DFT results

compound & symmetry & case & experiment & method & remark & formation energy [eV] \\
\hline
SiGe & C2/c, No. 15 & neutral Ge antisite on the Si site (Ge$_{Si}$), 64-atom supercell, Si-rich conditions & - & DFT-PBEsol & - & -0.01 \\
Au & Fm-3m, No. 225 & neutral lattice vacancy (Va$_{Au}$), vs. pure elements, 27 atoms/cell & Au (fcc, Fm-3m): vacancy formation energy 0.94 eV (dilatometry and X-ray lattice expansion) & DFT-PBEsol & doubtful & 0.62 \\
SnSi5C6 & P3m1 & neutral Si-on-Sn antisite, 48-atom cell, from the pure elements & - & BLYP & doubtful: it includes the strain energy of another functional's geometry & -4.14 \\
Ga$_{4}$Se$_{3}$S & P3m1, No. 156 & neutral vacant S site (Va$_{S}$), vs. pure elements, 32 atoms/cell & - & PBE+D3(BJ) & doubtful & 3.32 \\